Simulation summary

ordered LiBa0.75Sr0.25P in C2/m
functional: PET-OMAD-S (machine-learned potential)
transverse speed of sound in a polycrystal: 2.808 km/s
elastic Debye temperature: 320.0 K

Mg2Y2Cu2As3P in Cm
functional: MACE-MPA-0 (machine-learned potential)
transverse speed of sound in a polycrystal: 2.677 km/s
elastic Debye temperature: 323.9 K

Mg2Zn3CdS2Se4 in P1
functional: PET-OMat-S+D3(BJ) (machine-learned potential)
transverse speed of sound in a polycrystal: 2.185 km/s
elastic Debye temperature: 255.2 K

Sr2Ca4TeSe4S in C2
functional: PET-MAD-S 1.6 (machine-learned potential)
transverse speed of sound in a polycrystal: 2.817 km/s
elastic Debye temperature: 305.2 K

TiIn2O5 in Cmcm
functional: GGA-PBEsol
transverse speed of sound in a polycrystal: 3.031 km/s
elastic Debye temperature: 428.5 K

RbCdIrI3BrCl2 in P1
functional: PET-MAD-S 1.6 (machine-learned potential)
transverse speed of sound in a polycrystal: 1.102 km/s
elastic Debye temperature: 111.5 K

Co2Cu5Ni in P2/m
functional: EAM (force field)
transverse speed of sound in a polycrystal: 2.619 km/s
elastic Debye temperature: 385.4 K

ordered Rb2PdSe0.5S1.5 in Cm
functional: HSE
transverse speed of sound in a polycrystal: 1.905 km/s
elastic Debye temperature: 209.6 K